DFT results

HgPbTe₂ (R3m), +1.2% (0001) biaxial strain | PBE+D3(BJ) | theoretical band gap: 0.33 eV
Al4SbAs3 (P-43m) | DFT-PBE | average volume per atom: 25.1 Å^3/atom
NaO (P63/mmc) | AM05 (remark: doubtful) | average DOS within approximately ±0.4 eV of the Fermi level: 1.782 states/eV per atom
aluminium monoselenide (I4/mcm) | PET-OMAD-S (machine-learned potential) | average volume per atom: 22.1 Å^3/atom